## Ru(0001) (clean) vs. a-TiO2 (4.1 OH nm⁻²), initial uptake of bis(ethylcyclopentadienyl)ruthenium after the inhibitor (dimethylamino)trimethylsilane (100 Pa; a layer with a one-molecule gap in each cell wherever it stays), gas-phase precursor at a pressure of 10 Pa
transition-state theory on rev-vdW-DF2//r2SCAN+rVV10 (no better than guessing on published processes) results
remark: this method missed its lab check on sticking probabilities; first steps on ideal surfaces, not a film's selectivity; one patch of a glass that a learned potential made; this approach missed its lab check on selectivity; uptake on Ru(0001) may be too high; uptake on TiO2 may be too low
log10 of the relative uptake rate on Ru(0001) versus TiO2 at 150 °C: 20.6
log10 of the relative uptake rate on Ru(0001) versus TiO2 at 250 °C: 17.7
log10 of the relative uptake rate on Ru(0001) versus TiO2 at 350 °C: 15.7